Simulation summary

Crystal, Case, Method, Remark, Ga-69 isotropic HFCC [MHz], Smallest-magnitude principal value of the ⁶⁹Ga hyperfine tensor [MHz], Intermediate-magnitude principal value of the ⁶⁹Ga hyperfine tensor [MHz], ⁶⁹Ga HFC tensor principal value of greatest magnitude [MHz]
a-Ga-Zn-O (cation ratio Ga:Zn = 2:1), "Ga atom (neighbours O at 1.81, 1.83, 1.90 and 1.99 Å; nearest metal Zn at 2.73 Å; 4.68 Å from the defect) at an O vacancy (charge +1; the missing O was bonded to 2 Ga and 1 Zn; nearest metals Ga at 1.8 Å, Zn at 1.9 Å, Ga at 2.2 Å, Ga at 2.7 Å and Zn at 3.3 Å)", LAK on r2SCAN geometries, not checked against measurements; a learned potential made the glass; the isotropic part lacks core polarization; this form is never the stable one in HSE06, 54.8, 52.5, 52.7, 59.1
glassy Ga₂O₃, "Ga atom (neighbours O at 1.86, 1.90, 1.92, 1.97 and 1.99 Å; nearest metal Ga at 2.95 Å; 3.68 Å from the defect) at an O vacancy holding one H (charge 0; as H on metal; the missing O was bonded to 3 Ga; nearest metals Ga at 1.9 Å, Ga at 2.2 Å, Ga at 2.3 Å, Ga at 3.0 Å and Ga at 3.5 Å)", r²SCAN, not checked against measurements; a learned potential made the glass; this method's Ga and In couplings were 30 to 70% too small in two measured radicals; the isotropic part lacks core polarization; this form is never the stable one in HSE06, 39.0, 36.6, 37.2, 43.2
a-Ga-Zn-O (cation ratio Ga:Zn = 1:2), "Ga atom (neighbours O at 1.83, 1.89, 1.91, 1.92 and 2.11 Å; nearest metal Ga at 2.71 Å; 4.63 Å from the defect) at an O vacancy (charge +1; the missing O was bonded to 2 Ga and 1 Zn; nearest metals Zn at 1.4 Å, Ga at 2.1 Å, Ga at 2.5 Å, Ga at 2.7 Å and Ga at 3.3 Å)", HSE06 on r2SCAN geometries, not checked against measurements; a learned potential made the glass; this method's Ga and In couplings were 30 to 70% too small in two measured radicals; the isotropic part lacks core polarization; this form is never the stable one in HSE06, 35.3, 34.3, 34.9, 36.6
a-Ga-Zn-O (cation ratio Ga:Zn = 5:1), "Ga atom (neighbours O at 1.84, 1.84 and 1.86 Å; nearest metal Ga at 2.70 Å; 1.93 Å from the defect) with the most spin in its sphere at an O vacancy holding one H (charge 0; as H on metal; the missing O was bonded to 3 Ga and 1 Zn; nearest metals Ga at 1.6 Å, Ga at 1.9 Å, Ga at 2.0 Å, Zn at 2.6 Å and Ga at 3.5 Å)", HSE06 on r2SCAN geometries, not checked against measurements; a learned potential made the glass; this method's Ga and In couplings were 30 to 70% too small in two measured radicals; the isotropic part lacks core polarization; this form is never the stable one in HSE06, 2054, 1974, 1978, 2208
a-In-Ga-O (cation ratio In:Ga = 1:5), "Ga atom (neighbours O at 1.81, 1.88 and 1.93 Å; nearest metal Ga at 2.79 Å; 1.62 Å from the defect) with the most spin in its sphere at an O vacancy with one H 3.0 Å away (charge 0; as H on metal; the missing O was bonded to 3 Ga; the metals nearest to the vacant site are Ga at 1.6 Å, Ga at 1.8 Å, Ga at 2.2 Å, Ga at 3.5 Å and Ga at 3.5 Å)", r²SCAN, not checked against measurements; a learned potential made the glass; this method's Ga and In couplings were 30 to 70% too small in two measured radicals; the isotropic part lacks core polarization; this form is never the stable one in HSE06, 2032, 1961, 1964, 2170
non-crystalline In–Ga–Zn oxide with [In]:[Ga]:[Zn] = 4:1:1, "Ga atom (neighbours O at 1.81, 1.85 and 1.87 Å; nearest metal Zn at 2.67 Å; 1.96 Å from the defect) with the most spin in its sphere at an O vacancy (charge +1; the missing O was bonded to 2 In, 1 Ga and 1 Zn; nearest metals Zn at 1.9 Å, Ga at 2.0 Å, In at 2.5 Å, In at 2.7 Å and Ga at 3.2 Å)", r²SCAN, not checked against measurements; a learned potential made the glass; the structure isn't a minimum in HSE06; this method's Ga and In couplings were 30 to 70% too small in two measured radicals; the isotropic part lacks core polarization; this form is never the stable one in HSE06, 1134, 1066, 1068, 1268